Hf3Zn3N (space group Fd-3m), N-site S (SN), sublattice concentration 1/4 | r²SCAN | substitutional energy 1.58 eV
HfZr3CN3 (space group P4mm), (110) surface, 4.6 Å film | r2SCAN+SOC | work function Φ 2.44 eV